Computed values

formula & space group & case & method & remark & result \\
\hline
La$_{4}$Si$_{2}$PO$_{8}$Cl & P2$_{1}$, no. 4 & - & r2SCAN+rVV10 & - & ΔH$_{f}$ -3.14 eV atom⁻¹ \\
Sr$_{7}$Si$_{21}$N$_{32}$ & Pm, no. 6 & start: HSE06 & G0W0 from HSE06 with spin-orbit coupling & - & theoretical band-gap energy 4.00 eV \\
Sc$_{5}$MgAl$_{4}$ & P4/mmm, no. 123 & - & r²SCAN & - & ρ 2.98 g/cm^3; energy relative to competing phases 20 meV per atom; cohesive energy 4.01 eV atom⁻¹; density of states at the Fermi level 0.48 per eV per atom \\
Rb$_{3}$BiSe$_{3}$ & P2$_{1}$3, no. 198 & - & the study of doping limits (r2SCAN+rVV10, against HSE06's band edges) & - & n-type dopability limit below the conduction-band minimum (CBM) 0.25 eV \\
Sn$_{7}$Ge$_{24}$TcTe$_{32}$ & R3m, no. 160 & - & HSE06 & - & theoretical band-gap energy 0.49 eV \\
gold chromium sulfide (AuCrS₂) & R3̄m & - & r2SCAN+rVV10 & - & modulus of elasticity in shear 32 GPa; Young's modulus E 86 GPa \\
(001)-oriented MgNi$_{26}$Pd$_{2}$In$_{8}$Ga$_{3}$N$_{8}$ surface & Pm, no. 6 & - & r²SCAN & on the NiIn2 side of (001), C next to Ni, O to In and Ni & kinetic barrier to dissociation of surface-bound CO$_{2}$ with the r2SCAN meta-GGA 0.88 eV; dissociative adsorption barrier of gas-phase CO$_{2}$ (r2SCAN) 0.80 eV; r2SCAN dissociative adsorption energy of CO$_{2}$ (adjacent fragments) -0.11 eV; transition-state energy E$_{TS}$ for dissociative adsorption of CO$_{2}$ (r²SCAN) 0.80 eV \\
Fe$_{7}$CrW$_{12}$O$_{48}$ & R3, no. 146 & - & r2SCAN+U & - & mean atomic volume 17.4 Å^3/atom \\